* Rb + Cs system (two neutral atoms in free space), lowest-energy state found, with respect to the isolated atoms: scalar-relativistic MP2 (remark: not checked against measurements) interaction energy (2.6 Å apart) 1.974 eV, interaction energy (2.8 Å apart) 1.088 eV, interaction energy (3 Å apart) 0.574 eV, interaction energy (3.25 Å apart) 0.189 eV, interaction energy (3.5 Å apart) -0.052 eV, interaction energy (3.75 Å apart) -0.052 eV
* an isolated pair of neutral Sc and Xe atoms, lowest electronic state found, relative to the separate atoms: scalar-relativistic CCSD(T) (remark: not checked against measurements) interaction energy (1.5 Å apart) 33.89 eV, interaction energy (1.6 Å apart) 24.49 eV, interaction energy (1.8 Å apart) 12.53 eV, interaction energy (2 Å apart) 6.588 eV, interaction energy (2.2 Å apart) 3.412 eV, interaction energy (2.4 Å apart) 1.799 eV
* As + Se system (two neutral atoms in free space), lowest-energy state found, with respect to the isolated atoms: scalar-relativistic LDA (remark: not checked against measurements) interaction energy (0.25 Å apart) 11318.6 eV, interaction energy (0.3 Å apart) 7332.0 eV, interaction energy (0.35 Å apart) 4875.4 eV, interaction energy (0.4 Å apart) 3402.1 eV, interaction energy (0.45 Å apart) 2430.6 eV, interaction energy (0.5 Å apart) 1767.9 eV
* Cl + Mn system (two neutral atoms in free space), lowest-energy state found, with respect to the isolated atoms: scalar-relativistic CCSD(T) (remark: not checked against measurements) interaction energy (1.1 Å apart) 43.25 eV, interaction energy (1.2 Å apart) 27.60 eV, interaction energy (1.3 Å apart) 17.23 eV, interaction energy (1.4 Å apart) 10.17 eV, interaction energy (1.8 Å apart) -1.236 eV, interaction energy (2 Å apart) -2.939 eV